Calculated properties

- gaseous ZnCpMe, name: (cyclopentadienyl)(methyl)zinc: ωB97X-D3(BJ) zero point energy (ZPE) 3.253 eV
- Si(111), with one H on each top Si atom, etch step (*Si)GeH2(OH) + HCl(g) → *SiH + GeH2Cl(OH)(g) (HCl breaking the last Ge-Si back bond), 1.15 nm² cell: RPBE//r2SCAN+rVV10 (remark: r2SCAN+rVV10 missed its lab check on barriers) barrier height ΔE‡ above the adsorbed pre-reaction complex 1.88 eV, E_TS (relative to separated reactants) 1.76 eV, E(TS) − E(adsorbed products) 2.26 eV
- free pair of neutral phosphorus and cesium atoms, lowest potential curve found, separated-atom asymptote set to zero: scalar-relativistic PBE0 (remark: not checked against measurements) interatomic potential at 0.25 Å 8600.6 eV, interatomic potential at 0.3 Å 5732.0 eV, interatomic potential at 0.35 Å 3898.4 eV, interatomic potential at 0.4 Å 2731.3 eV, interatomic potential at 0.45 Å 1983.8 eV, interatomic potential at 0.5 Å 1489.1 eV
- InGaZnO4 in P2/m, Si on Ga's site next to Si on Ga's site, Ga and Zn ordered in rows, charge +2, atom: Si with 4 O at 1.63 to 1.66 Å, part of the defect: HSE06 ΔSCF on r2SCAN geometries (remark: such values missed their lab check; the frozen core may make Si's shifts 10 to 20% too large) Si 2p core-level shift with respect to Si_Ga in the +1 charge state 0.18 eV
- amorphous mixed oxide of indium, gallium and zinc in the atomic proportions 1:3:2, O atom (bonded to 1 In and 2 Zn; 3.87 Å from the defect) at interstitial H (charge -1; as a hydroxyl; nearest metals Zn at 2.6 Å, In at 2.6 Å, In at 2.7 Å, Ga at 3.0 Å and Ga at 3.1 Å): LAK on r2SCAN geometries (remark: such values missed their lab check; a learned potential made the glass; metals trap two of the electrons, and in HSE06 such forms are almost never as stable as charge +1) electric quadrupole coupling constant C_Q of the O-17 nucleus 3.71 MHz
- gaseous CF3CFC(O)CF(CF3)2: ωB97M-V//ωB97X-D3(BJ) (remark: not checked against measurements) adiabatic IP (cation undergoes rearrangement) 9.40 eV
- the reaction CHNH2* → CNH2* + H* on Ru/Si-terminated CsCl-type RuSi(110): optB88-vdW//rev-vdW-DF2 (remark: not checked against measurements) ΔE of reaction with adsorbates at infinite separation 0.15 eV
- Rh in Fm-3m, Au on Rh's site at the intrinsic stacking fault on (111): r2SCAN meta-GGA net atomic charge of Au from Bader analysis, site nearest the fault plane -0.27 e, nearest-neighbor distance of Au on the site nearest the fault plane 2.728 Å, net atomic charge of Au from Bader analysis, far from the fault -0.27 e, nearest-neighbor distance of Au far from the fault 2.728 Å, relaxation volume at a bulk-like site far from the fault plane 3.6 Å³